Simulation summary

| Crystal | Symmetry | System | Method | Result |
|---|---|---|---|---|
| Xe | Im-3m | - | r2SCAN+rVV10 | total energy with respect to the face-centered cubic phase 10.27 meV/atom |
| Kr | P63/mmc | - | r2SCAN+rVV10 | total energy with respect to the face-centered cubic phase 0.03 meV/atom |
| fcc Rn | - | input structure in space group R-3m | BEEF-vdW | total energy with respect to the face-centered cubic phase -0.01 meV/atom; Poisson's ratio (Voigt–Reuss–Hill average) 0.311 |